Within DFT (r2SCAN), HfV₂ (No. 139) is found to have an in-plane ρλ product of 7.680 10⁻¹⁶ Ω m² and an out-of-plane (c-axis) ρλ product of 14.28 10⁻¹⁶ Ω m².
CaPtP (P-6m2) was studied in DFT (r2SCAN), where its in-plane ρλ product equals 10.15 10⁻¹⁶ Ω m² and its out-of-plane (c-axis) ρλ product equals 39.41 10⁻¹⁶ Ω m².